| crystal | symmetry | case | theory | remark | result |
|---|---|---|---|---|---|
| β-silicon nitride | P6₃/m | H–Ge complex (Hᵢ–Ge_Si), spin magnetic moments of 0 and 1 μB in charge states +1 and 0, respectively | HISS | it has rearranged away from the named sites; one charge is never the lowest (negative U); one vibration describes it poorly; from an extrapolated curve; such values missed their lab check | Huang–Rhys factor S for relaxation in charge state 0 from the geometry of charge state +1 73 |
| wurtzite GaN | P63mc | Fe on Ga's site next to interstitial N, net spin 4 μB at charge 0 and 3 μB at charge -1 | HISS | such values missed their lab check | PL band width W(0 K) for electron capture by the 0 state 0.38 eV; emission FWHM at 0 K for hole capture in charge state -1 0.38 eV |
| Re on Ru's site in amorphous Ru70Ta30 | - | mean over sites | RPBE on r2SCAN geometries | the same calculation in r2SCAN missed its lab check; a learned potential made the glass; sites were chosen for an easy hop of the host's atom | difference in vacancy-mediated diffusion activation energy from Ru self-diffusion, taken as barrier difference less vacancy binding energy 0.07 eV |
| bare Ga₂O₃(010) in its β phase | - | ordered monolayer of the amine C6H7N (R-NH2 → RNH2*, R = phenyl), 1.46 molecules/nm², 1 per cell | BEEF-vdW on rev-vdW-DF2 geometries | not checked against measurements; the uncoated surface has a lower, rebuilt form | SAM formation energy per molecule vs the unfunctionalized surface and gas-phase precursor (negative if exothermic) -1.56 eV |
| Mo(cyclo[CCHCHCHCH]) adsorbed on Mo/Si-terminated tetragonal MoSi2(110) | - | - | rev-vdW-DF2 | - | shortest Mo-Si distance (adsorbate Mo, surface Si) 2.36 Å; shortest bond between an Mo atom of the adsorbate and an Mo atom of the surface 2.71 Å; shortest C-Mo distance (adsorbate C, surface Mo) 2.18 Å; r_max(Mo–C), adsorbate-internal bonds 2.39 Å; longest C-C bond length in the adsorbate 1.46 Å |
| IGZO | P2/m | F–F complex (Fᵢ–Fᵢ), ordered cations, spin moment of 0 μB in the 0 charge state and 1 μB in the -1 charge state, with the 0 state in a metastable geometry | HSE06 | it has rearranged away from the named sites; one charge is never the lowest (negative U) | transition level ε(0/−1) measured from the VBM 1.51 eV; transition level ε(0/−1) measured down from the CBM 1.51 eV |
| amorphous InGaO_x (In/Ga = 3/1) | - | In atom (bonded to 6 O; 2.92 Å from the defect) at interstitial H (charge +1; as a hydroxyl; nearest metals In at 2.7 Å, In at 2.7 Å, In at 2.8 Å, In at 2.9 Å and In at 3.0 Å) | r2SCAN | not checked against measurements; a learned potential made the glass; includes a lasting rearrangement of the glass; without the cell's charged background, about 0.2 eV higher per unit of positive charge; with the core hole its sign may differ | ΔEB(In 1s, initial state) with respect to the pristine-film In average -0.43 eV; defect-induced initial-state shift in the In 1s binding energy of the same atom 0.06 eV |
| hcp Ru(0001) / one sheet of h-BN / hcp Ru(0001) junction | - | listed bottom to top, matched 13:16:13 in surface cells, largest strain 1.4%, twist angles 14° then 14° between close-packed rows of neighbouring layers, using the sheet's zigzag rows | r2SCAN+rVV10 | the same calculation in r2SCAN missed its lab check; an idealized interface; a layer is distorted or partly rebuilt | work of adhesion (between the lower Ru and the h-BN) 1.02 J/m² |
| amorphous GaZnO_x (Ga/Zn = 5/1) | - | O atom (bonded to 3 Ga; 2.75 Å from the defect) at an O vacancy (charge +2; the missing O was bonded to 3 Ga; nearest metals Ga at 1.6 Å, Ga at 2.2 Å, Ga at 2.6 Å, Ga at 3.3 Å and Ga at 3.4 Å) | LAK on r2SCAN geometries | such values missed their lab check; a learned potential made the glass; includes a lasting rearrangement of the glass | ¹⁷O quadrupole coupling C_Q (eQV_zz/h) 4.21 MHz |
| cadmium telluride | - | H–vacancy complex (Hᵢ–v_Te), charge -1, atom: Cd with 1 Cd at 2.77 Å and 3 Te at 2.94 to 3.25 Å, 2.2 Å from the defect | PBEsol ΔSCF on r2SCAN geometries | such values missed their lab check, which had only other elements | binding-energy shift of the Cd 3d photoemission peak from its position in the defect-free material -0.58 eV |
| clean Mo(110) surface | - | band of the antisymmetric Mo-B stretch of B bonded to four Mo (mixed with the antisymmetric stretch of H bonded to B and Mo; one mode per cell) at the reacting site after the step BH3 → BH2* + H*, in-plane cell area of 1.1 nm² | rev-vdW-DF2 | not checked against measurements; the product may have lower forms | out-of-plane IR intensity per cell 0.0 km/mol |
| conversion of aqueous [Hg(NH₂OH)(H₂O)₅]²⁺ to [Hg(NH₂OH)(OH)(H₂O)₂]⁺ and H⁺ accompanied by loss of 2 H₂O molecules | - | ligand, in any protonation state: hydroxylamine | ωB97M-V/SMD//B3LYP-D4 with no outer waters and a literature proton hydration energy | this method missed its lab check; the method's mean absolute error on like measurements is 4.1 log units | pKa value at 25 °C -2.7; standard Gibbs energy of reaction (ΔrG°) at 25 °C -15.3 kJ mol⁻¹ |
| activated complex in the gas-phase protolytic reaction between ZrClI₃ and HI that yields ZrI₄ and HCl | - | on the S = 0 spin surface | ωB97X-D3(BJ) | - | d(H–Cl) of the forming bond 1.61 Å; Mayer bond order of the forming H-Cl bond 0.38 |
| amorphous InZnO_x (In/Zn = 5/1) | - | In atom (with a share of the trapped electrons; neighbours O at 2.07, 2.15, 2.23 and 2.28 Å; nearest metal In at 2.83 Å; 3.31 Å from the defect) at interstitial H (charge -1; as a hydroxyl; nearest metals In at 2.6 Å, In at 3.0 Å, In at 3.0 Å, In at 3.3 Å and In at 3.3 Å) | LAK ΔSCF on r2SCAN geometries | not checked against measurements; a learned potential made the glass; the structure isn't a minimum in HSE06; it may ionize in a larger cell; metals trap two of the electrons, and in HSE06 such forms are almost never as stable as charge +1; includes a lasting rearrangement of the glass; without the cell's charged background, about 0.2 eV higher per unit of positive charge | In 3d chemical shift in binding energy, referenced to the average of all In sites in the defect-free film -0.29 eV |
| gallium(III) arsenide | - | H–S complex (Hᵢ–S_As), total spin moment of 0 μB in the +2 charge state and 1 μB in the +1 charge state, with a metastable structure in the +1 charge state | DD-r2SCAN | one charge is never the lowest (negative U); the pair isn't bound at some charges | configuration coordinate displacement ΔQ for the +2/+1 transition 2.94 amu^½ Å; largest single-atom relaxation between charge states +2 and +1 0.21 Å |
| interstitial H in amorphous Ga-Sn oxide (Ga:Sn = 1:1) | - | charge +1, as a hydroxyl whose O is bonded to Ga at 1.87 Å, Sn at 2.07 Å, with the next O 1.78 Å from H | r2SCAN | a learned potential made the glass; this method's wavenumbers just missed their lab check | harmonic O–H stretch wavenumber 3480 cm-1; R_O-H 0.977 Å; net atomic charge of H from Bader analysis 0.65 e |